DFT results

orthorhombic Mg₂SiO₄ (Fddd) by r²SCAN+D3(BJ)-ATM -> formation enthalpy -3.02 eV per atom; vs observed: Mg2SiO4 (Pnma): formation enthalpy = -2176.9 kJ/mol (single crystal, 298.15 K, HF solution calorimetry)
tetragonal Ru₂IrSi₃ (P4/mmm) by LAK (remark: doubtful: it includes the strain energy of another functional's geometry) -> formation enthalpy -0.45 eV per atom
trigonal NbWSi₂C₄ (P3m1) by RPA@r²SCAN -> formation enthalpy 0.13 eV per atom
rhombohedral Hg₆ZnS₂Se₅ (R3m) by vdW-DF-cx -> formation enthalpy -0.31 eV per atom
orthorhombic Zr₃PdAu₅Al₃ (Imm2) by r2SCAN meta-GGA -> formation enthalpy -0.64 eV per atom
MgRhPtAl (F-43m) by HSE06 hybrid DFT (remark: doubtful: it includes the strain energy of another functional's geometry) -> formation enthalpy -1.10 eV per atom
trigonal MgScZr (P3m1) by RPA@r²SCAN -> formation enthalpy 0.02 eV per atom
trigonal Sc₃In₂GaN₆ (P3̄m1) by r²SCAN+rVV10 -> formation enthalpy -1.14 eV per atom
tetragonal Li₂BaBiP (I4mm) by DFT (PBEsol) -> formation enthalpy -0.73 eV per atom
Na4BaP2 (R-3m) by r2SCAN meta-GGA -> formation enthalpy -0.67 eV per atom
tetragonal FeCo₂In₄ (I4/mmm) by r2SCAN meta-GGA (remark: doubtful: the run may have ended in a false, metastable or unconverged electronic or spin state) -> formation enthalpy 0.21 eV per atom
orthorhombic SrAu₂PdGe (Imm2) by DFT (PBEsol) -> formation enthalpy -0.56 eV per atom